Computed values

According to r2SCAN, the C-H pair (C_O–H_i) in alpha-quartz silica in P3221 (charge -1, atom: C with 1 H at 1.09 Å and 2 Si at 1.73 Å, part of the defect) has a net Bader charge on C in the ground state of -2.05 e. At the r2SCAN on r2SCAN+rVV10 geometries level, a surface Ga atom (bonded to 5 O; 4.4 Å below the adsorbate-free surface's top heavy atom) beside reacted SiMe3Cl (split into C3H9Si (on O) and Cl (on In)) on a-InGaZnO4 (6.9 OH/nm²) (adsorbed at an areal density of 0.86/nm²) (remark: one small patch, and a learned potential made the glass; the surface is metastable, as it has a lower form; other products may be lower) shows a net Bader charge of the gallium atom in the ground state of 1.92 e and a final-state Bader charge of Ga, including the core-hole charge of 2.30 e. At the r2SCAN level, InAuSr in Pnma (lattice parameters b < a < c) shows a cell length a of 7.727 Å, a lattice parameter b of 4.806 Å and a c-axis length of 8.493 Å. At the RPBE//rev-vdW-DF2 level, the SiI adsorbate on a Mo/Si-terminated (110) slab of tetragonal MoSi2 (remark: the same calculation in rev-vdW-DF2 missed its lab check) shows a reaction energy to form it from the gases SiH4, HI and H2 of -1.19 eV. According to RPBE ΔSCF on r2SCAN+rVV10 geometries, a surface Co atom (bonded to 7 Si, and to Si of the adsorbate; 0.4 Å below the adsorbate-free surface's top heavy atom) beside reacted SiHCl3 (split into Cl2Si (on Co and Si), H (on Si) and Cl (on Co and Si)) on bare CoSi2(111) slab whose topmost trilayer is Si–Co–Si (adsorbed at an areal density of 0.91/nm²) (remark: its lab check passed, but had no case like this; other products may be lower) has a XPS chemical shift of Co 2p3/2 from the substrate component of 0.34 eV. At the transition-state theory on optB88-vdW//r2SCAN+rVV10 level, HfI4 adsorbed on Ru (0001), bare (cell footprint 1.01 nm², gas pressure set to 10 Pa) (remark: not checked against measurements) shows a log10 of the fractional coverage of physisorbed or chemisorbed intact molecules in equilibrium with the gas at 250 °C, not counting reactions of 0.0. According to r2SCAN, Ta in Im-3m (in hydrostatic tension) (remark: past the first instability in r2SCAN) has a Ta–Ta distance for the most elongated neighbor pair under 20% average linear strain of 3.432 Å and a Ta–Ta distance for the most elongated neighbor pair under 22% average linear strain of 3.490 Å. According to LAK on r2SCAN geometries, an O atom (bonded to 2 In and 1 Ga; 3.30 Å from the defect) at interstitial H (charge +1; as a hydroxyl; nearest metals In at 2.4 Å, In at 2.6 Å, Ga at 2.6 Å, Ga at 2.6 Å and Zn at 2.7 Å) in amorphous In-Ga-Zn oxide (In:Ga:Zn = 3:2:1) (remark: such values missed their lab check; a learned potential made the glass) has a C_Q (e²qQ/h) of ¹⁷O of 4.45 MHz. At the PBEsol + spin-orbit coupling + Landauer transport level, the Σ19 (116)[1-10] symmetric tilt grain boundary in CsCl-type IrAl (remark: the same calculation in r2SCAN missed its lab check on pure metals' clean boundaries) shows a resistance-area product of 5.23 fΩ m², a mean electron reflectivity of 62.4 % and a conductance per area from the Landauer formula of 0.1193 ×10¹⁵ S/m². According to HSE06, an extra In atom at an interstitial site inside free-standing monolayer InSe (remark: the defect holds the carrier little better than the perfect sheet does; such values missed their lab check) has a transition level ε(2+/+) measured from the VBM of -0.61 eV, a transition level ε(2+/+) measured down from the CBM of 2.88 eV and a CTL (+2/+1) w.r.t. vacuum of -7.04 eV. At the PBE0-D3(BJ) level, the gas-phase reaction SiMe3(iBu) → SiHMe3 + Me2C=CH2 (remark: not checked against measurements) shows a reaction enthalpy at 298 K of 114.1 kJ/mol and an entropy change of the reaction at 298 K and 1 bar of 162 J/(mol K). At the r2SCAN with a full core hole level, an O atom (neighbours Ga at 1.83 Å (which has 4 O), Zn at 1.92 Å (4 O), Zn at 1.92 Å (4 O); 3.5 Å from the defect) at an O vacancy (charge 0; the missing O was bonded to 2 In and 1 Ga; nearest metals Ga at 1.6 Å, In at 1.7 Å, In at 2.2 Å, Zn at 2.7 Å and Ga at 2.7 Å) in amorphous InGaZnO_x (In/Ga/Zn molar ratio 1/3/2) (remark: such values missed their lab check; a learned potential made the glass) shows an O K-edge NEXAFS onset shift referenced to the same atom without the defect of 0.05 eV and an O K-edge absorption centroid shift relative to the same atom without the defect of 0.40 eV. According to transition-state theory on optB88-vdW//r2SCAN+rVV10, the reaction [C2H5S]* + Ru(tmm)(CO)3 → [C2H5S]Ru(tmm)(CO)2* + CO (Ru(tmm)(CO)3 = tricarbonyl(trimethylenemethane)ruthenium) at a full inhibitor layer of ethanethiol (bound by EtSH → C2H5S* + ½ H2; 5.0 per nm²) on clean TiN(100) surface (cell footprint 1.78 nm², gas pressure set to 10 Pa) (remark: not checked against measurements; an unconfirmed saddle; its electronic state is in doubt; other bonds change too; with estimated vibrations) has a log10 of the site-normalized net reaction rate in s⁻¹ at 150 °C, with competing channels neglected of -20.5, a log10 of the site-normalized net reaction rate in s⁻¹ at 250 °C, with competing channels neglected of -17.0 and a log10 of the site-normalized net reaction rate in s⁻¹ at 350 °C, with competing channels neglected of -14.7. At the ωB97M-V//r2SCAN+rVV10 with a CCSD(T) cluster correction level, the etch step (*Si)2(*SiH)SiF + HF(g) → (*Si)2SiF2 + *SiH2 (HF breaking the Si-Si dimer bond; biaxially strained by -2%) on mono-H-terminated Si(100)-(2×1) (one H bonded to each dimer atom) (simulation cell with a 1.14 nm² cross-section parallel to the surface) (remark: r2SCAN+rVV10 missed its lab check on barriers) shows an E(TS) − E(adsorbed state) of 1.75 eV, a transition-state energy relative to the separated reactants of 1.41 eV and a reverse activation energy of 2.90 eV. At the transition-state theory on optB88-vdW//r2SCAN+rVV10 level, the reaction [C6H6N]* + Mo(PhEt)2 → [C6H6N]Mo(PhEt)* + PhEt (Mo(PhEt)2 = bis(ethylbenzene)molybdenum) at a full inhibitor layer of aniline (bound by aniline + OH* → C6H6N* + H2O; 4.5 per nm²) on a-Al2O3 (7.2 OH/nm²) (cell footprint 1.11 nm², gas pressure set to 10 Pa) (remark: not checked against measurements; crowded by its periodic images; from a constrained structure, not a true saddle; one patch of a glass that a learned potential made; the slab has a lower form; with estimated vibrations) shows an Arrhenius Ea of the reaction from the adsorbed state at 250 °C of 4.20 eV and a log10(k/s⁻¹) from the adsorbed state at 250 °C of -28.2. According to r2SCAN-D4//ωB97X-D3(BJ), the gas-phase ion-pair formation e⁻ + IrCp(NMe3) → Ir(NMe3)⁺ (rearranged) + Cp⁻ + e⁻ (remark: not checked against measurements) has a minimum energy thermochemically required for the reaction at 0 K of 7.47 eV.